Calculated properties

non-crystalline HfO$_{2}$ confined between the (001) faces of two Ti$_{3}$AlC electrodes, Ti atom (bonded to 1 C at 2.15 Å, 2 O at 2.22 to 2.28 Å and 2 Al at 2.93 to 3.14 Å; bonded to the added O; in the electrode's outer plane) at interstitial O (1.2 Å outside the electrode's outer plane) in a stack by PBEsol ΔSCF on r²SCAN geometries (remark: atoms' shifts narrowly missed their lab check; one small model of the interface; includes a wider rearrangement of the stack; the stack's own moments are left out) => Ti 2p BE shift vs. the same atom without the defect 0.31 eV, contribution of initial-state effects to the titanium 2p XPS shift compared with the same atom without the defect 0.35 eV, final-state term of ΔE$_{B}$(Ti 2p) relative to the same atom in the defect-free model -0.04 eV
amorphous SiO$_{2}$ capacitor with TiN(001) electrodes and 1.7 excess O atoms per nm², Ti atom (bonded to 1 O at 1.84 Å and 5 N at 2.10 to 2.22 Å; bonded to the added O; in the electrode's outer plane) at interstitial O (1.8 Å into the amorphous SiO2 from the electrode's outer plane) in a stack by PBEsol ΔSCF on r²SCAN geometries (remark: atoms' shifts narrowly missed their lab check; one small model of the interface) => Ti 2p BE shift vs. the same atom without the defect 0.53 eV, contribution of initial-state effects to the titanium 2p XPS shift compared with the same atom without the defect 0.37 eV, final-state term of ΔE$_{B}$(Ti 2p) relative to the same atom in the defect-free model 0.16 eV
2H-tungsten disulfide in #194, Ti at the W position (Ti$_{\mathrm{W}}$), 2H polytype, at the measured lattice, charge 0, atom: Ti with 6 S at 2.40 Å, part of the defect by r²SCAN ΔSCF (remark: such values missed their lab check, which had only other elements; less sure, as charge may have moved towards the hole) => Ti 2p binding energy minus that of titanium substituting for tungsten in charge state -2 0.91 eV, core-hole screening contribution to the Ti 2p binding-energy shift with respect to substitutional Ti_W with charge -2 -0.13 eV
monoclinic zirconia, complex formed by N at the O position and Ti at the Zr position (N$_{\mathrm{O}}$–Ti$_{\mathrm{Zr}}$), charge -1, on the O site with 4 Zr at 2.15 to 2.27 Å, atom: Ti with 1 N at 1.94 Å and 6 O at 1.96 to 2.39 Å, part of the defect by PBEsol ΔSCF on r²SCAN geometries (remark: such values missed their lab check, which had only other elements) => Ti 2p binding energy minus that of titanium substituting for zirconium in charge state 0 -0.82 eV
tetragonal strontium titanate in #140, Os at the Ti position (Os$_{\mathrm{Ti}}$), charge +4, atom: Ti with 6 O at 1.92 to 2.01 Å, 5.5 Å from the defect by PBEsol ΔSCF on r²SCAN geometries (remark: such values missed their lab check, which had only other elements) => Ti 2p core-level binding energy shift from the defect-free crystal 0.12 eV
TiN(111)–orthorhombic Hf$_{0.5}$Zr$_{0.5}$O$_{2}$–TiN(111) sandwich structure with its oxygen content raised by 5.6 atoms/nm², Ti atom (bonded to 2 N at 2.07 to 2.08 Å, 3 O at 2.11 to 2.58 Å and 1 Cl at 2.35 Å; bonded to the added Cl; in the electrode's outer plane that the polarization points towards) at Cl on N's site (0.9 Å into the electrode from the electrode's outer plane that the polarization points towards) in a stack by LAK ΔSCF on r²SCAN geometries (remark: atoms' shifts narrowly missed their lab check; one small model of the interface; the oxide has a head-to-head domain wall) => Ti 2p BE shift vs. the same atom without the defect -0.62 eV
β-Si3N4 in P63/m, B on Si's site next to Ti on Si's site, charge -1, atom: Ti with 5 N at 1.85 to 2.77 Å, part of the defect by HSE06 ΔSCF on r²SCAN geometries (remark: such values missed their lab check, which had only other elements) => Ti 2p binding energy minus that of titanium substituting for silicon in charge state 0 -0.61 eV
aluminum nitride, complex formed by Ti at the Al position and Zn at the Al position (Ti$_{\mathrm{Al}}$–Zn$_{\mathrm{Al}}$), charge 0, atom: Ti with 4 N at 1.87 to 1.94 Å, part of the defect by r²SCAN ΔSCF (remark: such values missed their lab check, which had only other elements) => Ti 2p binding energy minus that of titanium substituting for aluminum in charge state +1 -0.70 eV, initial-state component of the Ti 2p XPS chemical shift, referenced to titanium substituting for aluminum in the +1 charge state -0.68 eV, core-hole screening contribution to the Ti 2p binding-energy shift with respect to substitutional Ti_Al with charge +1 -0.02 eV
monoclinic hafnium oxide, Ti interstitial (Ti$_{\mathrm{i}}$), charge 0, atom: Ti with 6 O at 2.05 to 2.62 Å and 3 Hf at 2.49 to 2.84 Å, part of the defect by HSE06 ΔSCF on r²SCAN geometries (remark: such values missed their lab check, which had only other elements; the ground state's spin is unsure) => Ti 2p binding energy minus that of titanium substituting for hafnium in charge state 0 -6.99 eV
stack of HfO$_{2}$ (monoclinic, (010) orientation) between TiN(001) electrodes with its oxygen content raised by 7.5 atoms/nm², Ti atom (bonded to 5 N at 2.08 to 2.17 Å and 1 O at 2.09 Å; bonded to the added O; 4.4 Å into the electrode from the electrode's other outer plane) at interstitial O (2.4 Å into the electrode from the electrode's outer plane) in a stack by PBEsol ΔSCF on r²SCAN geometries (remark: atoms' shifts narrowly missed their lab check; one small model of the interface; includes a wider rearrangement of the stack) => Ti 2p BE shift vs. the same atom without the defect 0.11 eV, contribution of initial-state effects to the titanium 2p XPS shift compared with the same atom without the defect 0.18 eV, final-state term of ΔE$_{B}$(Ti 2p) relative to the same atom in the defect-free model -0.07 eV